Task: estimate the DFT (r2SCAN) result for the (105) N2ScTi2 surface in Immm, orthorhombic.
Answer: surface energy σ 1.85 J m⁻²

Q: What does DFT (r2SCAN) give for Fe2InO4 in C2/m, monoclinic?
A: The formation energy per atom is -1.64 eV per atom.

Task: estimate the r2SCAN+U result for Ge2NiO6Zn in C2/c, monoclinic.
Answer: magnetic moment 0.00 μ_B/atom

Task: estimate the r2SCAN+rVV10 result for Ag2O7P2Pd in C2/c, monoclinic.
Answer: magnetic moment 0.00 μ_B/atom

Q: What does DFT (r2SCAN) give for the (530) MgO5Zn4 surface in Cmc21, orthorhombic?
A: The surface energy σ is 1.24 J m⁻².

Task: estimate the DFT (r2SCAN) result for Pt8Tm in I4/mmm, tetragonal.
Answer: volume 15.9 Å^3/atom

Task: estimate the DFT (r2SCAN) result for Ni47Cu16In in I4/mmm.
Answer: volume 10.8 Å^3/atom

Q: What does r2SCAN+rVV10 give for the (001) As2Cs2Si surface in Ibam, orthorhombic (atoms: as cut)?
A: The ionisation energy I at the semilocal level is 3.80 eV and the electron affinity Eea calculated with a semilocal XC functional is 2.43 eV.

Task: estimate the DFT (r2SCAN) result for AgInPu in P-6m2, hexagonal.
Answer: ρ_calc 11.13 g cm⁻³, energy above the convex hull of competing phases -21 meV atom⁻¹, cohesive energy 3.17 eV per atom and electronic DOS g(EF) 0.55 per eV per atom

When BaTaS3 (P63/mmc) is measured, the density is 5.8 g/cm³ (hexagonal, BaVS3 type).
Task: estimate the DFT-PBEsol result for BaTaS3 in P63/mmc.
Answer: ρ_calc 6.14 g cm⁻³, energy above the convex hull of competing phases 30 meV atom⁻¹ and electronic DOS g(EF) 0.26 per eV per atom

Q: What does RPBE give for the (201) N4ScTi3 surface in Cmmm, orthorhombic (remark: on (201), O next to Sc, H to N)?
A: The RPBE energy of H2O fragments coadsorbed on neighboring sites is -0.50 eV.

Task: estimate the DFT (r2SCAN) result for Ti4GeSb2 in I4/mcm.
Answer: formation energy per atom -0.61 eV per atom

Experiment gives Cu2CdGeTe4 (I-42m) a density of 6.12 g/cm³ (stannite, 300 K, X-ray).
Q: What does r2SCAN+rVV10 give for Cu2CdGeTe4 in I-42m?
A: The ρ_calc is 6.05 g cm⁻³, the energy above the convex hull of competing phases is 13 meV atom⁻¹ and the cohesive energy is 3.14 eV per atom.

Q: What does r2SCAN+rVV10, against HSE06's band edges give for interstitial H in matlockite-type SrClF in P4/nmm?
A: The deepest defect level measured from the nearest band edge is 2.91 eV, the EC − ED is 2.91 eV, the energy of the defect's acceptor level (E_VBM = 0) is 4.52 eV and the defect formation energy of interstitial hydrogen in the +1 charge state for EF at the top of the valence band is -1.14 eV.

Q: What does r2SCAN+rVV10 give for Ruddlesden–Popper Sr3Ti2O7 in I4/mmm?
A: The shear modulus G is 95 GPa and the modulus of elasticity is 238 GPa.

Task: estimate the r2SCAN+rVV10 result for NaCl-type magnesium selenide.
Answer: magnetic moment 0.00 μ_B/atom